Calculated properties

## RuIr2Cu2Al4 [I-4m2, No. 119]
r²SCAN results
N(E) within ~0.2 eV of E_F: 0.693 states/eV per atom

## Y6RuSb2 (10-10) [P-62m, No. 189], film thickness 14.1 Å
HSE12s results
N(E) within ~0.2 eV of E_F: 0.732 states/eV per atom

## LaHfRh2 (110) [P4/mmm, No. 123], film thickness 4.6 Å
GGA-PBEsol results
remark: doubtful
N(E) within ~0.2 eV of E_F: 0.677 states/eV per atom

## ScMoB2 (010) [Amm2, No. 38], film thickness 6.5 Å
GGA-PBEsol results
N(E) within ~0.2 eV of E_F: 0.678 states/eV per atom

## MgLaIrSi2 (100) [I-4m2, No. 119], film thickness 8.2 Å
HSE03 results
N(E) within ~0.2 eV of E_F: 0.552 states/eV per atom

## Zr4SnC2Se [P-6m2, No. 187]
r²SCAN results
N(E) within ~0.2 eV of E_F: 0.364 states/eV per atom

## ScZr2Co, (100) film, about 9 Å thick (on the ordered crystal's own axes), with Ir for the outermost Co
DFT-LDA results
N(E) within ~0.2 eV of E_F: 1.328 states/eV per atom
maximum atom-resolved spin moment: 0.000 μ_B

## SrPd2Al (010) [Pmmn, No. 59], film thickness 13.7 Å
DFT-LDA results
remark: doubtful
N(E) within ~0.2 eV of E_F: 0.406 states/eV per atom

## Hf3Zn2In (101) [P4/mmm, No. 123], film thickness 11.7 Å
mBEEF results
N(E) within ~0.2 eV of E_F: 1.020 states/eV per atom

## Sc3Au2Cu (110) [P4/mmm, No. 123], film thickness 4.7 Å
BLYP results
N(E) within ~0.2 eV of E_F: 0.962 states/eV per atom

## Nb2Mo2CN3 (110) [P2/m, No. 10], film thickness 10.2 Å
HSEsol results
N(E) within ~0.2 eV of E_F: 0.311 states/eV per atom

## CoPt4Pd (110) [P4/mmm, No. 123], film thickness 7.7 Å
GGA-PBEsol results
N(E) within ~0.2 eV of E_F: 1.336 states/eV per atom
degree of spin polarisation around E_F: -17.33 %
maximum atom-resolved spin moment: 2.108 μ_B

## platinum ditelluride [C2/m, No. 12]
DFT-LDA results
N(E) within ~0.2 eV of E_F: 0.329 states/eV per atom
average Fermi velocity: 4.966 10⁵ m/s

## Ta3V2C5, (100)-cut slab, roughly 9 Å in thickness, a {211} face of the cubic parent, outermost tantalum substituted with tungsten
OFR2 results
N(E) within ~0.2 eV of E_F: 0.438 states/eV per atom

## NiAu4 (101) [I4/m, No. 87], film thickness 10.0 Å
DFT-LDA results
N(E) within ~0.2 eV of E_F: 0.605 states/eV per atom

## YScAsTe (11-20) [R3m, No. 160], film thickness 10.0 Å
HSEsol results
N(E) within ~0.2 eV of E_F: 0.192 states/eV per atom